DFT results

Crystal  Case  Theory  Remark  Fermi level, counted upwards from the conduction band minimum, at which the ion takes two electrons and parts into a neutral O vacancy and a distant ion (charge +1) [eV]
single F-for-O substitution in amorphous-phase InGaZnO4  at an O site that in the defect-free host had Ga at 1.92 Å, Zn at 2.00 Å, Ga at 2.11 Å and In at 2.25 Å  DFT-HSE06  a learned potential made the glass; not checked against measurements; one site in one model  0.87